Calculated properties

HSE06 ΔSCF on r2SCAN+rVV10 geometries run on clean bixbyite In₂O₃(111) surface, surface In atom (bonded to 4 O, and to Cl of the adsorbate; 0.9 Å below the adsorbate-free surface's top heavy atom) beside reacted TaCl5 (split into Cl4Ta (on In and O) and Cl (on In)), areal coverage of 0.56 per square nanometer (remark: its lab check passed, but had no case like this; its calibration, in a metal, may not carry over; other products may be lower) finished: core-level In 3d5/2 binding energy (from the vacuum level of the adsorbate-free surface, calibrated to one measured line) = 449.86 eV
PBEsol ΔSCF on r2SCAN+rVV10 geometries run on bare InP (110) substrate, surface In atom (bonded to 3 P, and to O of the adsorbate; 2.6 Å below the adsorbate-free surface's top heavy atom) beside reacted RuO4 (split into O3Ru (on In and P) and O (on In and P)), areal coverage of 0.68 per square nanometer (remark: its lab check passed, but had no case like this; its calibration, in a metal, may not carry over; other products may be lower) finished: core-level In 3d5/2 binding energy (from the vacuum level of the adsorbate-free surface, calibrated to one measured line) = 449.31 eV